Compound	Space group	Method	Remark	Enthalpy of formation [eV/atom]
CuGeAsSe	R3m	r2SCAN+SOC	doubtful: it includes the strain energy of another functional's geometry	-0.2
GeSiN2O	Cc	MACE-MPA-0 (machine-learned potential)	-	-1.2